DFT results

Formula  Space group  Theory  ΔH$_{f}$ [eV/atom]
BaAu$_{3}$GaS$_{4}$  P4/nmm  DFT (r2SCAN)  -0.6